First-principles data

monoclinic ZnMgO$_{2}$ [Cm] was studied in GGA-PBE, where its formation energy referenced to the P63mc phases of ZnO and MgO equals -6.910 meV per atom.